- a-Al–Hf–O–N (33.4 at.% Al, 10 at.% Hf, 29.4 at.% O and 27.2 at.% N): r2SCAN (remark: a learned potential made the glass) static dielectric constant 13.5
- Co6Hf2TiW metallic glass: r2SCAN (remark: a learned potential made the glass) density 11.36 g/cm³, mean coordination 12.4, mean bond length 2.700 Å, formation energy -0.0310 eV/atom
- amorphous Zn80In20 oxide: r2SCAN with HSE06's shift (remark: a learned potential made the glass) refractive index at 633 nm 2.141
- a-Al19.5La14.4Si3.1Ti1.9O61: r2SCAN (remark: a learned potential made the glass) formation energy -3.363 eV/atom
- amorphous Al74Hf26 oxide: r2SCAN+rVV10 (remark: a learned potential made the glass) density 5.211 g/cm³, Young's modulus 155 GPa, mean coordination of the cations 5.08, mean bond length 1.901 Å, formation energy -3.36 eV/atom
- a-Si25.4Ba11.9O62.7: r2SCAN with HSE06's shift (remark: a learned potential made the glass) calculated Tauc gap 6.14 eV, refractive index at 633 nm 1.631
- amorphous Si72Ta28 oxynitride with 40% N: a learned potential density 4.274 g/cm³, number density 73.10 atoms/nm³, mean coordination of the cations 4.296
- amorphous In43Ge30Sn14Ga13 oxide: r2SCAN (remark: a learned potential made the glass) static dielectric constant 13.4
- amorphous Hf49Ti23Zr16Sc12 oxide: r2SCAN (remark: a learned potential made the glass) static dielectric constant 21.4
- a-Ti3.3Te30O66.7: r2SCAN+rVV10 (remark: a learned potential made the glass) density 5.296 g/cm³, Young's modulus 43.1 GPa, mean coordination of the cations 4.15, mean bond length 1.951 Å, formation energy -1.30 eV/atom
- amorphous Ti69Ga23Ta8 oxide: r2SCAN with HSE06's shift (remark: a learned potential made the glass) calculated Tauc gap 4.13 eV, refractive index at 633 nm 2.265
- a-Si–Al–O–N (29.2 at.% Si, 9.2 at.% Al, 40.7 at.% O and 21 at.% N): r2SCAN (remark: a learned potential made the glass) static dielectric constant 6.12
- a-La18.3Hf16.5Y1.8O63.3: r2SCAN+rVV10 (remark: a learned potential made the glass) density 7.482 g/cm³, Young's modulus 103 GPa, mean coordination of the cations 6.51, mean bond length 2.312 Å, formation energy -3.76 eV/atom
- amorphous Si71Ta29 oxide: r2SCAN (remark: a learned potential made the glass) formation energy -2.922 eV/atom
- a-GeS (atomic ratio Ge:S = 49:51): r2SCAN with HSE06's shift (remark: a learned potential made the glass; this method failed a lab check: Tauc gap, between like materials) calculated Tauc gap 0.955 eV
- a-Zr22.9La8Ti3.8O65.3: r2SCAN+rVV10 (remark: a learned potential made the glass) density 5.460 g/cm³, Young's modulus 111 GPa, mean coordination of the cations 6.41, mean bond length 2.203 Å, formation energy -3.67 eV/atom
- a-Si27.3Al3.8B3.5O65.5: r2SCAN with HSE06's shift (remark: a learned potential made the glass) calculated Tauc gap 7.52 eV, refractive index at 633 nm 1.471
- a-Si–Y–Al–O–N (18.2 at.% Si, 13.5 at.% Y, 7.9 at.% Al, 44.1 at.% O and 16.3 at.% N): a learned potential density 3.698 g/cm³, number density 77.96 atoms/nm³, mean coordination of the cations 4.903
- a-SbS (atomic ratio Sb:S = 51:49): r2SCAN with HSE06's shift (remark: a learned potential made the glass) refractive index at 1550 nm 3.398
- ZrTi metallic glass (atomic ratio Zr:Ti = 67:33): r2SCAN (remark: a learned potential made the glass) density 5.991 g/cm³, mean coordination 12.2, mean bond length 3.106 Å, formation energy 0.136 eV/atom
- a-GeAsSe (atomic ratio Ge:As:Se = 22:40:38): r2SCAN (remark: a learned potential made the glass) static dielectric constant 12.3
- a-Sn15.1In8.5Zn8.5Al6.6O61.3: r2SCAN (remark: a learned potential made the glass) static dielectric constant 13.2
- a-Zr10.5Al9.9Hf7.8Ta5.8O66: r2SCAN with HSE06's shift (remark: a learned potential made the glass) calculated Tauc gap 5.07 eV, refractive index at 633 nm 2.031
- a-GeAsTe (atomic ratio Ge:As:Te = 14:27:59): a learned potential density 5.246 g/cm³, number density 29.89 atoms/nm³, mean coordination 2.651